Formula & Symmetry & System & Method & Surface formation energy [J/m^2] \\
\hline
HgN₂Sn & R3m & (112̄0) surface plane, thickness t = 7.1 Å & DFT-PBEsol & 0.82 \\